First-principles data

Sc3GaO6 [#1] / TASK / theoretical difference between the minimum direct gap and the fundamental gap with the TASK functional: 0.00 eV
Rb2CrF8 [#62] / r²SCAN+rVV10 / net spin moment: 0.00 μB per atom
EuMgPd [#62] / r²SCAN+rVV10 / theoretical energy band gap: 0.00 eV
Cd4Se3S [#31], Cu_i center / a hydrogen-like model (on r²SCAN's band mass) (remark: a hydrogen-like estimate) / donor ionization energy: 0.02 eV / ionization energy of the deepest defect level, measured from the nearer band edge: 0.02 eV
LaMgGeSi [#141], N_i center / r2SCAN / binding energy of a single interstitial N atom: 1.74 eV / effective volume of one added nitrogen atom: 3.2 Å³ / change in the cell's net magnetic moment due to a single nitrogen interstitial: 0.00 μ_B
Ga3TeS3 [#217], (100) facet / r2SCAN (remark: on the GaS2 side of (100), O next to Ga, H to S) / r2SCAN activation energy for dissociation of adsorbed H2O: 0.88 eV / dissociative adsorption barrier of gas-phase H2O (r2SCAN): 0.14 eV / final-state energy for H2O dissociation onto adjacent sites (r2SCAN): -0.47 eV / r2SCAN saddle-point energy for H2O dissociation: 0.143 eV
Yb3B5O12 [#53] / HSE06 / average volume per atom: 9.1 Å³ per atom
La3Pd4 [#148], (14-50) facet / r²SCAN+rVV10 / electron work function: 3.09 eV
PrHfPd6 [#123] / r2SCAN / E_f: -0.84 eV/atom
Ti2SiAs3 [#115] / r2SCAN / E_f: -0.67 eV/atom
ScOsB2 [#62] / r²SCAN+rVV10 / bulk modulus B0: 245 GPa
LuAP perovskite / PBE0 / average volume per atom: 9.9 Å³ per atom
Co3Ga2 [#166], (0001) facet / r2SCAN / γ_surf: 1.38 J m-2
NaSbI4 [P2/c], (11-1) surface / r²SCAN+rVV10 / γ_surf: 0.20 J m-2
Sr4Zr3O10 [Fmm2] / r2SCAN / net spin moment: 0.00 μB per atom
Cu2BeSiTe4 [I-42m] / a search for surface states (r²SCAN) (remark: may differ on a face or cut of like energy; a narrow gap among heavy atoms, without spin-orbit coupling) / theoretical extent of unoccupied surface states into the band gap: 0.02 eV / theoretical energy by which filled surface states extend into the bandgap: 0.00 eV / theoretical total in-gap energy width of surface states: 0.02 eV